DFT results

Within ωB97X-D3(BJ), the gas-phase reaction between CoCl2 and SiH2 yielding the insertion product Co(SiH2Cl)Cl (remark: the bond is only partly broken in the product) is found to have a partial charge on the product's cobalt atom (Hirshfeld scheme) of 0.33 e and a partial charge on the product's silicon atom (Hirshfeld scheme) of 0.19 e.